compound & symmetry & system & functional & remark & average outward movement of the atoms coordinating the defect site [Å] & largest host-atom relaxation distance [Å] \\
\hline
triclinic Cl4Hf & P-1 & neutral chlorine-site vacancy (V_Cl) (1-fold site), 30-atom simulation cell & PBE+D3(BJ) & - & 0.657 & 0.688 \\
rhombohedral MgO5Zn4 & R3m & neutral zinc-site vacancy (V_Zn) (site 2 of 4), 30-atom simulation cell & PBEsol & - & 0.210 & 0.228 \\
orthorhombic Hf2O8TiZr & Pmm2 & neutral zirconium antisite on the hafnium site (Zr_Hf) (site 1 of 2), 24-atom simulation cell & PBE & - & 0.015 & 0.021 \\
TiWAl6 & C2/m & neutral Ti-on-Al antisite (next to 8 Al, 1 Ti and 3 W), 24-atom cell & PBE & - & -0.011 & 0.042 \\
Heusler Co2FeGe & Fm-3m & neutral cobalt antisite on the germanium site (Co_Ge), 32-atom simulation cell & PBEsol & - & 0.038 & 0.090 \\
hexagonal C2SiTi & P6_3mc & neutral silicon antisite on the carbon site (Si_C) (next to 3 Si and 1 Ti), 32-atom simulation cell & PBEsol & - & 0.309 & 0.717 \\
trigonal Co3Ge2SiTi3 & P3 & neutral germanium-site vacancy (V_Ge) (next to 3 Co and 6 Ti), 27-atom simulation cell & PBEsol & - & -0.149 & 0.253 \\
orthorhombic Al2AsGa3P4 & Imm2 & neutral aluminum antisite on the phosphorus site (Al_P) (next to 3 Al and 1 Ga), 30-atom simulation cell & PBE & - & 0.130 & 0.183 \\
cubic Hf & Fm-3m & neutral single vacancy (V_Hf), 27-atom simulation cell & PBEsol & - & 0.052 & 0.052 \\
rhombohedral Cl2KNa & R-3m & neutral potassium-site vacancy (V_K), 28-atom simulation cell & PBE & - & 0.123 & 0.139 \\
Cd3HgTe4 & Pm & neutral Cd-on-Hg antisite, 32-atom cell & PBEsol & - & -0.007 & 0.008 \\
monoclinic AsGa3In4P6 & Cm & neutral indium-site vacancy (V_In) (site 2 of 4), 28-atom simulation cell & r2SCAN & - & -0.155 & 0.194 \\
tetragonal As2PPd4SbSr2 & P4mm & neutral arsenic antisite on the palladium site (As_Pd) (next to 2 As and 2 P), 30-atom simulation cell & PBE & - & 0.221 & 0.476 \\
cubic Cu2O & Pn-3m & neutral copper-site vacancy (V_Cu), 48-atom simulation cell & PBE & - & -0.049 & 0.053 \\
MAX-phase CGaNb2 & - & neutral gallium antisite on the niobium site (Ga_Nb), 32-atom simulation cell & PBEsol & - & -0.020 & 0.046 \\
monoclinic Co2GeSi & P2_1 & neutral cobalt antisite on the silicon site (Co_Si) (next to 7 Co, 5 Ge and 1 Si), 32-atom simulation cell & PBEsol & - & 0.002 & 0.192 \\
tetragonal KLi2NaSe2 & P4mm & neutral potassium antisite on the sodium site (K_Na), 24-atom simulation cell & PBE & - & 0.024 & 0.092 \\
Ta2NbN3 & P3 & neutral Nb vacancy (6-fold site), 36-atom cell & r2SCAN & - & 0.056 & 0.109 \\
hexagonal STeW & P-6m2 & neutral sulfur antisite on the tellurium site (S_Te), -1.2% biaxial strain in the (0001) plane, 24-atom supercell & PBE+D3(BJ) & - & -0.042 & 0.045 \\
TaVO5 & Pnma & neutral V vacancy, 28-atom cell & r2SCAN & doubtful: the cell, or its vacuum, may be too small for this result & 0.017 & 1.289 \\
cubic Mg3O4Zn & Pm-3m & neutral magnesium-site vacancy (V_Mg), 32-atom simulation cell & PBE & - & 0.120 & 0.131 \\
trigonal AlGaIn6N8 & P3m1 & neutral indium-site vacancy (V_In) (site 2 of 2), 32-atom simulation cell & PBEsol & - & 0.200 & 0.275 \\
trigonal AlGa4InP6 & P3m1 & neutral indium antisite on the gallium site (In_Ga) (site 2 of 4), 36-atom simulation cell & PBE & - & 0.139 & 0.143 \\
orthorhombic MoS3 & Imma & neutral molybdenum antisite on the sulfur site (Mo_S) (3-fold site), 32-atom simulation cell & PBEsol & - & -0.026 & 0.657 \\
rhombohedral C5Si4Sn & R3m & neutral silicon antisite on the carbon site (Si_C) (site 2 of 5), 40-atom simulation cell & PBEsol & - & 0.237 & 0.411 \\
trigonal Hf2N6Nb3Ti & P3m1 & neutral titanium-site vacancy (V_Ti), 48-atom simulation cell & r2SCAN & - & 0.092 & 0.101 \\
orthorhombic Hf2O8SiSn & Immm & neutral oxygen-site vacancy (V_O) (next to 2 Hf and 1 Sn), 36-atom simulation cell & PBEsol & - & -0.057 & 0.477 \\
monoclinic AsGa4In2Sb5 & Pm & neutral gallium-site vacancy (V_Ga) (site 2 of 4), 24-atom simulation cell & r2SCAN & - & -0.184 & 0.308 \\
orthorhombic GeSi2Sn & Pmm2 & neutral silicon-site vacancy (V_Si) (next to 4 Sn), 24-atom simulation cell & r2SCAN & - & -0.367 & 0.448 \\
tetragonal Al4CuNiW2 & P4/mmm & neutral nickel antisite on the copper site (Ni_Cu), 32-atom simulation cell & PBEsol & - & -0.006 & 0.019 \\
ZrTi2N3 & P-3m1 & neutral N vacancy (next to 3 Ti and 3 Zr), 24-atom cell & r2SCAN & - & 0.042 & 0.072 \\
alpha-Ti & P6_3/mmc & neutral single vacancy (V_Ti), 36-atom simulation cell & r2SCAN & - & -0.016 & 0.045 \\